According to DFT (r2SCAN), IrTe in P63/mmc, hexagonal has a density of 13.10 g/cm³, a cohesive energy of 4.62 eV/atom and a states at Fermi level of 0.479 per eV per atom.